Computed values

According to AMSET without the carriers' screening of phonons (r2SCAN's bands fitted to HSE06's, with spin-orbit coupling), HfW2O8 in P213 has an AMSET electron drift mobility at T = 900 K of 0.0 cm²/Vs, an AMSET power factor at 900 K and optimal electron doping of 1.1 μW/(cm K²), a thermoelectric power from AMSET for 10¹⁹ electrons/cm³ at 900 K of -575 uV/K, a peak n-type ZT at 900 K with an assumed lattice thermal conductivity of 0.09, an electron mobility μ_e at 900 K along the second-highest-mobility axis (AMSET) of 0.0 cm²/Vs and a 1/τ_POP (electrons, pure crystal, 900 K) of 842.0 per ps.